## PtNiCu2Al6 (Cm), (010) surface, 8.3 Å film
DFT-r2SCAN results
work function Φ: 4.8 eV

## Pt4Ni5, (100) film, about 8 Å thick ({110} on the underlying cubic axes), with Fe for the outermost Ni
HSEsol results
remark: doubtful: the cells may be in different spin or electronic states, so their differences needn't come from the stated change
net spin moment: 1.2 μB/atom

## Mo1 V6 (C2/m, no. 12), (100)-oriented surface, film thickness 8.9 Å
DFT (LDA) results
remark: doubtful: it includes the strain energy of another functional's geometry
surface energy σ: 3.2 J m-2

## Hf2TiNbN4 (R3m), (11-20) surface, 4.7 Å film
DFT-PBEsol results
computed VBM–CBM gap: 0.0 eV